{"formula": "Si (elemental silicon)", "case": "substitutional Bi complexed with interstitial Ni, spin magnetic moments of 0 and 1 μB in charge states +1 and 0, respectively", "xc": "DD-r2SCAN", "remark": "the pair isn't bound at some charges; such values missed their lab check", "vertical emission energy if radiative (electron capture at charge +1) [eV]": 0.14, "vertical photoionization energy (electron release from charge 0) [eV]": 0.19, "vertical emission energy if radiative (hole capture at charge 0) [eV]": 0.96, "vertical photoionization energy (hole release from charge +1) [eV]": 1.01}
{"formula": "BN (boron nitride)", "sg": "No. 216", "case": "antisite B on the N sublattice, spin magnetic moments of 0 and 1 μB in charge states +4 and +3, respectively", "xc": "r2SCAN", "remark": "one charge is never the lowest (negative U); an unsure charge correction; such energies were too low in their lab check", "vertical emission energy if radiative (electron capture at charge +4) [eV]": 3.23, "vertical photoionization energy (hole release from charge +4) [eV]": 1.77}
{"formula": "β-trisilicon tetranitride", "case": "Si-site Al complexed with antisite Si on the N sublattice, on N bonded to 3 Si at 1.73 Å on average, magnetization 1 μB per cell at charge +3 and 0 μB per cell at charge +2, not the lowest-energy form at charge +3", "xc": "HSE06", "remark": "it has rearranged away from the named sites; one charge is never the lowest (negative U); such energies were too low in their lab check", "vertical emission energy if radiative (electron capture at charge +3) [eV]": 4.80, "vertical photoionization energy (hole release from charge +3) [eV]": 0.97}
{"formula": "tetragonal germanium(IV) oxide", "case": "Ge-site Tc, spin magnetic moments of 2 and 3 μB in charge states +1 and 0, respectively", "xc": "HISS", "remark": "such values missed their lab check", "vertical emission energy if radiative (electron capture at charge +1) [eV]": 2.51, "vertical photoionization energy (electron release from charge 0) [eV]": 4.48, "vertical emission energy if radiative (hole capture at charge 0) [eV]": 0.56, "vertical photoionization energy (hole release from charge +1) [eV]": 2.53}
{"formula": "α-aluminum(III) oxide", "case": "Al-site Li, spin magnetic moments of 2 and 1 μB in charge states +2 and +1, respectively", "xc": "HSE06", "remark": "such energies were too low in their lab check", "vertical emission energy if radiative (electron capture at charge +2) [eV]": 6.43, "vertical photoionization energy (hole release from charge +2) [eV]": 1.68}
{"formula": "rutile tin(IV) oxide", "case": "Sn-site Ni, net magnetization 0 μB (q = 0), 1 μB (q = -1), metastable geometry for q = -1", "xc": "HISS", "remark": "a lower electronic state was found; such values missed their lab check", "vertical emission energy if radiative (electron capture at charge 0) [eV]": 1.48, "vertical photoionization energy (electron release from charge -1) [eV]": 3.51, "vertical emission energy if radiative (hole capture at charge -1) [eV]": 0.54, "vertical photoionization energy (hole release from charge 0) [eV]": 2.57}
{"formula": "hafnon (hafnium(IV) silicate)", "case": "Hf-site Bi, spin magnetic moments of 0 and 1 μB in charge states +1 and 0, respectively", "xc": "HISS", "remark": "such values missed their lab check", "vertical emission energy if radiative (electron capture at charge +1) [eV]": 4.50, "vertical photoionization energy (electron release from charge 0) [eV]": 6.89, "vertical emission energy if radiative (hole capture at charge 0) [eV]": 1.32, "vertical photoionization energy (hole release from charge +1) [eV]": 3.71}
{"formula": "zinc-blende ZnSe", "sg": "F-43m", "case": "Ge on Zn's site, net spin 1 μB at charge +1 and 0 μB at charge 0", "xc": "HISS", "remark": "such values missed their lab check", "vertical emission energy if radiative (electron capture at charge +1) [eV]": 0.82, "vertical photoionization energy (electron release from charge 0) [eV]": 1.80, "vertical emission energy if radiative (hole capture at charge 0) [eV]": 1.06, "vertical photoionization energy (hole release from charge +1) [eV]": 2.04}
{"formula": "monoclinic hafnium(IV) oxide", "case": "Hf-site Zr complexed with Hf-site Zr, spin magnetic moments of 0 and 1 μB in charge states 0 and -1, respectively", "xc": "HISS", "remark": "the host also self-traps holes; such values missed their lab check", "vertical emission energy if radiative (hole capture at charge -1) [eV]": 5.23}
{"formula": "4H-carborundum", "case": "Si-site As complexed with Si-site Sc, Si(h) and Si(k) sites, total magnetization 1 μ_B (q = +1) and 0 μ_B (q = 0)", "xc": "HSE06", "remark": "such energies were too low in their lab check", "vertical emission energy if radiative (electron capture at charge +1) [eV]": 2.49, "vertical photoionization energy (hole release from charge +1) [eV]": 0.65}
{"formula": "beta-gallium sesquioxide", "sg": "No. 12", "case": "Ga-site Ca complexed with a vacancy on the Ga sublattice, 4-fold O-coordinated Ga site (mean distance 1.84 Å) and 6-fold O-coordinated Ga site (mean distance 2.00 Å), total magnetic moment 2 μB for q = 0 and 1 μB for q = -1", "xc": "r2SCAN", "remark": "the same atoms are lower as another defect; the spin is unsure; such energies were too low in their lab check", "vertical emission energy if radiative (electron capture at charge 0) [eV]": 1.09, "vertical photoionization energy (electron release from charge -1) [eV]": 2.85}
{"formula": "alpha-quartz SiO2", "sg": "P3221", "case": "S on O's site next to interstitial H, net spin 1 μB at charge +2 and 0 μB at charge +1, in a metastable form at charge +1", "xc": "DD-r2SCAN", "remark": "the same atoms are lower as another defect; the pair isn't bound at some charges; such values missed their lab check", "vertical emission energy if radiative (electron capture at charge +2) [eV]": 7.39, "vertical photoionization energy (electron release from charge +1) [eV]": 9.93, "vertical emission energy if radiative (hole capture at charge +1) [eV]": 0.65, "vertical photoionization energy (hole release from charge +2) [eV]": 3.19}
{"formula": "zinc-blende SiGe", "case": "vacancy on the Si sublattice complexed with interstitial O, ordered-alloy cell, N↑ − N↓ equivalent to 0 μB with defect charge 0 and 1 μB with defect charge -1", "xc": "DD-r2SCAN", "remark": "the same atoms are lower as another defect; such values missed their lab check", "vertical emission energy if radiative (electron capture at charge 0) [eV]": 0.53, "vertical photoionization energy (electron release from charge -1) [eV]": 0.74, "vertical emission energy if radiative (hole capture at charge -1) [eV]": 0.36, "vertical photoionization energy (hole release from charge 0) [eV]": 0.57}
{"formula": "HfZrO4 (hafnium zirconate)", "sg": "No. 7", "case": "Hf-site Ti, spin magnetic moments of 0 and 1 μB in charge states 0 and -1, respectively", "xc": "HSE06", "remark": "the host also self-traps holes; such energies were too low in their lab check", "vertical emission energy if radiative (hole capture at charge -1) [eV]": 2.63, "vertical photoionization energy (hole release from charge 0) [eV]": 4.82}
{"formula": "rhombohedral LaAlO3", "sg": "R-3c", "case": "Bi on Al's site, net spin 0 μB at charge +2 and 1 μB at charge +1", "xc": "HSE06", "remark": "one charge is never the lowest (negative U); such energies were too low in their lab check", "vertical emission energy if radiative (electron capture at charge +2) [eV]": 1.00, "vertical photoionization energy (electron release from charge +1) [eV]": 3.70, "vertical emission energy if radiative (hole capture at charge +1) [eV]": 1.76, "vertical photoionization energy (hole release from charge +2) [eV]": 4.46}
{"formula": "AlN (aluminium nitride)", "case": "Al-site Mg complexed with interstitial H, spin magnetic moments of 1 and 0 μB in charge states +1 and 0, respectively", "xc": "HSE06", "remark": "such energies were too low in their lab check", "vertical emission energy if radiative (electron capture at charge +1) [eV]": 4.69, "vertical photoionization energy (hole release from charge +1) [eV]": 0.90}
{"formula": "monoclinic zirconium(IV) oxide", "case": "Zr-site Ir, spin magnetic moments of 1 and 0 μB in charge states 0 and -1, respectively", "xc": "HSE06", "remark": "the host also self-traps holes; such energies were too low in their lab check", "vertical emission energy if radiative (hole capture at charge -1) [eV]": 1.78, "vertical photoionization energy (hole release from charge 0) [eV]": 3.42}
{"formula": "AlAs (aluminium arsenide)", "case": "vacancy on the As sublattice, spin magnetic moments of 1 and 0 μB in charge states 0 and -1, respectively", "xc": "DD-r2SCAN", "remark": "one charge is never the lowest (negative U); such values missed their lab check", "vertical emission energy if radiative (electron capture at charge 0) [eV]": 0.32, "vertical photoionization energy (electron release from charge -1) [eV]": 1.45, "vertical emission energy if radiative (hole capture at charge -1) [eV]": 0.90, "vertical photoionization energy (hole release from charge 0) [eV]": 2.03}
{"formula": "zinc-blende GaP", "sg": "F-43m", "case": "P on Ga's site, net spin 1 μB at charge +1 and 0 μB at charge 0", "xc": "r2SCAN", "remark": "such energies were too low in their lab check", "vertical emission energy if radiative (electron capture at charge +1) [eV]": 0.57, "vertical photoionization energy (hole release from charge +1) [eV]": 1.27}
{"formula": "zinc-blende GaAs", "sg": "F-43m", "case": "S on As's site next to a vacancy of As, net spin 0 μB at charge +2 and 1 μB at charge +1", "xc": "HSE06", "remark": "one charge is never the lowest (negative U); the pair isn't bound at some charges; such energies were too low in their lab check", "vertical emission energy if radiative (electron capture at charge +2) [eV]": 0.26, "vertical photoionization energy (hole release from charge +2) [eV]": 1.09}
{"formula": "sinoite (disilicon dinitride oxide)", "case": "Si-site Mn, spin magnetic moments of 2 and 3 μB in charge states +1 and 0, respectively", "xc": "HSE06", "remark": "such energies were too low in their lab check", "vertical emission energy if radiative (electron capture at charge +1) [eV]": 4.55, "vertical photoionization energy (electron release from charge 0) [eV]": 6.53, "vertical emission energy if radiative (hole capture at charge 0) [eV]": 0.07, "vertical photoionization energy (hole release from charge +1) [eV]": 2.04}
{"formula": "InGaZnO4", "sg": "P2/m", "case": "Si on Ga's site next to interstitial F, with its cations ordered, net spin 2 μB at charge +2 and 1 μB at charge +1", "xc": "HSE06", "remark": "the same atoms are lower as another defect; the pair isn't bound at some charges; such energies were too low in their lab check", "vertical emission energy if radiative (electron capture at charge +2) [eV]": 1.55, "vertical photoionization energy (hole release from charge +2) [eV]": 1.47}
{"formula": "cubic Y2O3", "sg": "Ia-3", "case": "vacancy of Y, on the Y site with 6 O neighbours at a mean 2.28 Å, net spin 1 μB at charge -2 and 0 μB at charge -3", "xc": "HSE06", "remark": "one charge is never the lowest (negative U); the host also self-traps holes; such energies were too low in their lab check", "vertical emission energy if radiative (hole capture at charge -3) [eV]": 0.61, "vertical photoionization energy (hole release from charge -2) [eV]": 2.92}
{"formula": "CaF2", "sg": "Fm-3m", "case": "Y on Ca's site, net spin 1 μB at charge 0 and 0 μB at charge -1, in a metastable form at charge 0", "xc": "DD-r2SCAN", "remark": "one charge is never the lowest (negative U); a lower electronic state was found; such values missed their lab check", "vertical emission energy if radiative (electron capture at charge 0) [eV]": 0.40, "vertical photoionization energy (electron release from charge -1) [eV]": 3.33, "vertical emission energy if radiative (hole capture at charge -1) [eV]": 9.43, "vertical photoionization energy (hole release from charge 0) [eV]": 12.37}